DFT results

Al1 Cu2 Ni1(11-20) slab (No. 160), thickness t = 3.9 Å / HISS / N(E) within ~0.2 eV of E_F: 0.354 states/eV per atom
Ir1 Mg1 Sc2(110) slab (No. 123), thickness t = 4.4 Å / r²SCAN+SOC / N(E) within ~0.2 eV of E_F: 0.835 states/eV per atom
Ca1 Cd1 Pd1(010) slab (No. 62), thickness t = 8.6 Å / PBEsol (remark: doubtful) / N(E) within ~0.2 eV of E_F: 0.459 states/eV per atom
Sc3 Se2 Te2(110) slab (No. 12), thickness t = 7.4 Å / PBEsol / N(E) within ~0.2 eV of E_F: 0.405 states/eV per atom
Mo1 Pd3 Pt3(0001) slab (No. 176), thickness t = 11.2 Å / r²SCAN+rVV10 / N(E) within ~0.2 eV of E_F: 0.778 states/eV per atom
Rh1 Sc3(010) slab (No. 62), thickness t = 12.6 Å / HSE06 / N(E) within ~0.2 eV of E_F: 0.799 states/eV per atom
Au1 In1 Zr1(10-10) slab (No. 189), thickness t = 6.2 Å / HSE06 / N(E) within ~0.2 eV of E_F: 0.718 states/eV per atom
WO2 (Fm-3m), (110) surface, 6.9 Å film / HSE06 / N(E) within ~0.2 eV of E_F: 0.415 states/eV per atom
Hf1 Ru1 Si1(010) slab (No. 62), thickness t = 8.1 Å / vdW-DF-cx / N(E) within ~0.2 eV of E_F: 0.747 states/eV per atom
ordered V2Ge0.5Si0.5N(11-20) slab (No. 187), thickness t = 7.3 Å / r²SCAN+D3(BJ)-ATM+SOC / N(E) within ~0.2 eV of E_F: 0.776 states/eV per atom
Ag1 Ba2(10-10) slab (No. 164), thickness t = 12.3 Å / r2SCAN (remark: doubtful) / N(E) within ~0.2 eV of E_F: 0.973 states/eV per atom
Bi1 Ga1 Ge2(110) slab (No. 122), thickness t = 10.6 Å / HSE06 / N(E) within ~0.2 eV of E_F: 0.093 states/eV per atom
S6 Se4 Sn3 Ti2 (No. 12), free-standing 2D crystal, number of layers: 1 / LDA / N(E) within ~0.2 eV of E_F: 0.163 states/eV per atom
In1 Ni1 Y1(10-10) slab (No. 189), thickness t = 6.4 Å / EV93 (remark: doubtful) / N(E) within ~0.2 eV of E_F: 1.088 states/eV per atom
Al6 Au3 Co1(11-20) slab (No. 156), thickness t = 4.2 Å / r2SCAN / N(E) within ~0.2 eV of E_F: 0.483 states/eV per atom
Pt5 Sc2 Zn1, (100) thin film, ~8 Å thick, indexed on the ordered crystal's axes, outermost Pt replaced by Ir / HSE06 / N(E) within ~0.2 eV of E_F: 0.327 states/eV per atom